Simulation summary

crystal; symmetry; system; theory; result
SnPtS2Se2; C2/m; [001] axis strained by +1.6%, remaining dimensions unchanged; rVV10; "strain energy 2.304 meV atom⁻¹; uniaxial stress (+ tensile, − compressive) 1.917 GPa"
Ti3Pd5; P4/mmm; (110) biaxial strain, ε = -1.6%; PET-MAD-S 1.6 (machine-learned potential); "strain energy 8.090 meV atom⁻¹; average in-plane stress (σxx + σyy)/2 (tensile > 0) -5.443 GPa"
Cd5SSeTe3; R3m; +0.8% strain applied along the [0001] axis; Stillinger-Weber (force field); "strain energy 0.437 meV atom⁻¹; uniaxial stress (+ tensile, − compressive) 0.569 GPa"
AgCNS; R3m; +1% strain applied along the [1-100] axis; MACE-MPA-0 (machine-learned potential); "strain energy -0.647 meV atom⁻¹; uniaxial stress (+ tensile, − compressive) -0.118 GPa"
LaSe2; Immm; (010) biaxial strain, ε∥ = +2.25%, ε⊥ = 0; BLYP; "strain energy 8.043 meV atom⁻¹; average in-plane stress (σxx + σyy)/2 (tensile > 0) 1.705 GPa"
NaAgAl2S4; I-4; +2% biaxial strain in the (001) plane, other dimensions held; PBEsol; "strain energy 6.749 meV atom⁻¹; average in-plane stress (σxx + σyy)/2 (tensile > 0) 2.391 GPa"
hexagonal ZnTe; P63mc; [0001] axis strained by +4.5%, remaining dimensions unchanged; MACE-MPA-0 (machine-learned potential); "strain energy 15.12 meV atom⁻¹; uniaxial stress (+ tensile, − compressive) 3.405 GPa"
W2AlC; P63/mmc; (10-10) biaxial strain, ε∥ = -2.25%, ε⊥ = 0; PET-MAD-S 1.6 (machine-learned potential); "strain energy 22.46 meV atom⁻¹; average in-plane stress (σxx + σyy)/2 (tensile > 0) -12.56 GPa"
AgInAt4; I-4; (001) biaxial strain, ε = -0.8%; r2SCAN; "strain energy 0.131 meV atom⁻¹; average in-plane stress (σxx + σyy)/2 (tensile > 0) -0.058 GPa"
Ga2BAs3; I-4m2; (001) biaxial strain, ε = +1.5%; PBEsol+D3(BJ); "strain energy 3.897 meV atom⁻¹; average in-plane stress (σxx + σyy)/2 (tensile > 0) 2.150 GPa"
ZnWO4; P2/c; +1% strain applied along the [010] axis; r2SCAN; "strain energy 0.486 meV atom⁻¹; uniaxial stress (+ tensile, − compressive) 1.403 GPa"
Sc4As3S; Cmmm; (001) biaxial strain, ε∥ = +2%, ε⊥ = 0; PET-MAD-S 1.6 (machine-learned potential); "strain energy 9.814 meV atom⁻¹; average in-plane stress (σxx + σyy)/2 (tensile > 0) 3.771 GPa"